We ran DFT-PBE on the (100) facet of monoclinic Mg<sub>5</sub>O<sub>6</sub>Zn [#12] (12.8 Å film) and found that its computed smallest direct gap is 3.287 eV.